{"formula": "uncharged 180° domain wall in an NbOI2-type monolayer of NbOI2", "case": "at +4% strain along the metal-oxygen chain axis with the other axis held, started within a pair of chains, two walls per 4 cells", "xc": "DFT-LDA", "remark": "not checked against measurements; the wall may be at a saddle, and functionals differ widely", "DW energy E_DW (negative if the striped state is preferred) [meV/Å]": 1.30, "wall width (from the steepest gradient between rows) [Å]": 3.1, "maximum polar displacement between domain walls normalized to the single-domain value": 1}
{"formula": "uncharged 180° domain wall in a CuInP2S6-type monolayer of CuInP2Se6", "case": "at +4% biaxial strain, started between two rows of mobile ions, two walls per 2 cells", "xc": "DFT-LDA", "remark": "not checked against measurements; the wall may be at a saddle, and functionals differ widely", "DW energy E_DW (negative if the striped state is preferred) [meV/Å]": -5.95, "maximum polar displacement between domain walls normalized to the single-domain value": 1.03}
{"formula": "uncharged 180° domain wall in an NbOI2-type monolayer of NbOBr2", "case": "at +2% strain along the metal-oxygen chain axis with the other axis held, started between two pairs of chains, two walls per 2 cells", "xc": "DFT-LDA", "remark": "not checked against measurements; the wall may be at a saddle, and functionals differ widely", "DW energy E_DW (negative if the striped state is preferred) [meV/Å]": 0.33, "maximum polar displacement between domain walls normalized to the single-domain value": 0.99}
{"formula": "uncharged 180° domain wall in an SnS-type monolayer of GeS", "case": "started on a row with an upper metal, two walls per 6 cells", "xc": "GGA-PBEsol", "remark": "not checked against measurements; the wall may be at a saddle, and functionals differ widely", "DW energy E_DW (negative if the striped state is preferred) [meV/Å]": 60.88, "maximum polar displacement between domain walls normalized to the single-domain value": 0.89}
{"formula": "uncharged 180° domain wall in an SnS-type monolayer of SnS", "case": "at +4% strain along the armchair axis with the other axis held, started between two rows, two walls per 6 cells", "xc": "DFT-LDA", "remark": "not checked against measurements; the wall may be at a saddle, and functionals differ widely", "DW energy E_DW (negative if the striped state is preferred) [meV/Å]": 16.87, "maximum polar displacement between domain walls normalized to the single-domain value": 0.23}
{"formula": "uncharged 180° domain wall in an SnS-type monolayer of SnTe", "case": "at +4% strain along the armchair axis with the other axis held, started on a row with an upper metal, two walls per 6 cells", "xc": "r²SCAN+rVV10", "remark": "not checked against measurements; the wall may be at a saddle, and functionals differ widely", "DW energy E_DW (negative if the striped state is preferred) [meV/Å]": 42.69, "maximum polar displacement between domain walls normalized to the single-domain value": 0.74}
{"formula": "an uncharged 180° domain wall in an SnS-type monolayer of SnSe", "case": "at +4% strain along the armchair axis with the other axis held, started on a row with an upper metal, two walls per 6 cells", "xc": "r²SCAN+rVV10", "remark": "not checked against measurements; the wall may be at a saddle, and functionals differ widely", "DW energy E_DW (negative if the striped state is preferred) [meV/Å]": 74.46, "maximum polar displacement between domain walls normalized to the single-domain value": 0.99}